Task: estimate the PBEsol on HSE06 geometries result for the Bi–Pt complex (BiSi–PtSi) in diamond cubic Si (Fd-3m, cubic) (charge 0, spin 1/2, about Cs symmetry, nucleus: Si with 4 Si at 2.35 to 2.36 Å, 5.6 Å from the atom with the most spin) (remark: the ground state is unsure).
Answer: N↑ − N↓ in the atom's Voronoi cell 0.026 electrons

Task: estimate the DD-PBE0 on HSE06 geometries result for an Os substitutional on Ti (OsTi) in rutile (TiO2) (charge +2, spin 1, about C2h symmetry, nucleus: Os with 6 O at 1.87 to 1.95 Å, part of the defect and with the most spin).
Answer: N↑ − N↓ in the atom's Voronoi cell 1.263 electrons